Calculated properties

1. Fe₂SrP₂ (I4/mmm): PET-OMAD-S (machine-learned potential) B0 90 GPa
2. HfCuIn (P63/mmc): DFT-PBEsol B0 122 GPa
3. In₂Cu₂NiCo₃ (Fmmm): PET-OMat-S (machine-learned potential) B0 132 GPa
4. ordered GaP₀.₂Sb₀.₈ (I4̄): PET-OMat-S+D3(BJ) (machine-learned potential) B0 55 GPa
5. SnGa₂S (I4̄2d): PET-MAD-S 1.6 (machine-learned potential) B0 47 GPa
6. K₄H₄Te₃S (P1): DFT-PBEsol B0 15 GPa
7. GaZn₂AuLa (I4̄m2): DFT-PBEsol B0 89 GPa
8. HfNbO4 (I-4m2): vdW-DF3-opt2 B0 171 GPa